First-principles data

- tetragonal LuPt₂Si₂ (I4/mmm): r2SCAN meta-GGA density 12.34 g/cm3, decomposition energy ΔEd (compound minus competing phases) 62 meV/atom, cohesive energy 6.02 eV per atom, density of states at the Fermi level 0.52 per eV per atom
- orthorhombic Ta₄GeC₂ (Cmcm): r2SCAN meta-GGA density 14.20 g/cm3, decomposition energy ΔEd (compound minus competing phases) 61 meV/atom, cohesive energy 7.83 eV per atom, density of states at the Fermi level 0.34 per eV per atom
- monoclinic K₃Cu₃Nb₂Se₈ (C2/c): r²SCAN+rVV10 density 4.36 g/cm3, decomposition energy ΔEd (compound minus competing phases) -2 meV/atom, cohesive energy 4.11 eV per atom
- Rb2HfS4 (Pbca): r²SCAN+rVV10 density 4.15 g/cm3, decomposition energy ΔEd (compound minus competing phases) -18 meV/atom, cohesive energy 4.47 eV per atom